{"compound": "IrSbTe", "space_group": "P213, no. 198", "method": "r2SCAN with spin–orbit coupling", "remark": "The undoped crystal's own electrons and holes change the coefficient by 10 μV/K or more up to 10¹⁸ per cm³ at 900 K, and the second set's often at heavier doping and lower temperature too. Those values hang on the gap, and on giving electrons and holes the same relaxation time. r2SCAN usually makes a gap too narrow. HSE06 gives these bands a gap of 1.22 eV", "undoped carriers of each sign (600 K) [per cm³]": 2.1e+16, "undoped carriers of each sign (900 K) [per cm³]": 8.2e+17}
{"compound": "Sr8N4S", "space_group": "F-43m", "method": "r2SCAN+rVV10", "remark": "without LO-TO splitting", "top optical phonon [cm-1]": 427}
{"compound": "Zn2Si2As3P", "space_group": "C2, no. 5", "system": "holes", "method": "HSE06 with spin–orbit coupling", "Seebeck coefficient at 300 K (doping 1e+18 per cm³) [μV/K]": 398, "Seebeck coefficient at 300 K (doping 1e+19 per cm³) [μV/K]": 224, "Seebeck coefficient at 300 K (doping 1e+20 per cm³) [μV/K]": 114, "Seebeck coefficient at 300 K (doping 1e+21 per cm³) [μV/K]": 46}
{"compound": "Sn4CaSe5", "space_group": "Immm, no. 71", "system": "holes", "method": "r2SCAN with spin–orbit coupling", "remark": "The undoped crystal's own electrons and holes change the coefficient by 10 μV/K or more up to 10¹⁸ per cm³ at 300 K, up to 10¹⁹ at 600 K and up to 10¹⁹ at 900 K, and the second set's often at heavier doping and lower temperature too. Those values hang on the gap, and on giving electrons and holes the same relaxation time. r2SCAN usually makes a gap too narrow. HSE06 gives these bands a gap of 0.23 eV", "highest power factor over relaxation time (with a coefficient of at least 100 microvolt per K, 300 K) [×10¹⁰ W/(m K² s)]": 2.7, "highest power factor over relaxation time (with a coefficient of at least 100 microvolt per K, 600 K) [×10¹⁰ W/(m K² s)]": 17}
{"compound": "CsCl-type RhIn", "space_group": "Pm-3m", "method": "DFT (r2SCAN)", "vibrational free energy (50 K) [meV/atom]": 25, "vibrational free energy (100 K) [meV/atom]": 21, "vibrational free energy (200 K) [meV/atom]": -1, "vibrational free energy (298 K) [meV/atom]": -34, "vibrational free energy (600 K) [meV/atom]": -180, "vibrational free energy (1000 K) [meV/atom]": -432}
{"compound": "La4N2Te3", "space_group": "C2/m, no. 12", "system": "at a temperature of 300 K", "method": "r2SCAN+rVV10", "frequency below which heat is carried in 100 nm grains (50%) [cm-1]": 55, "frequency below which heat is carried in 100 nm grains (90%) [cm-1]": 303}
{"compound": "Sc3ZrN4", "space_group": "Cmmm", "method": "DFT (r2SCAN)", "mean phonon frequency (Sc) [cm-1]": 282, "mean phonon frequency (Zr) [cm-1]": 217, "mean phonon frequency (N) [cm-1]": 487}
{"compound": "Ba2PdP2O8", "space_group": "C2/m, no. 12", "method": "DFT (r2SCAN)", "vibrational free energy (50 K) [meV/atom]": 80, "vibrational free energy (100 K) [meV/atom]": 78, "vibrational free energy (200 K) [meV/atom]": 67, "vibrational free energy (298 K) [meV/atom]": 49, "vibrational free energy (600 K) [meV/atom]": -40, "vibrational free energy (1000 K) [meV/atom]": -210}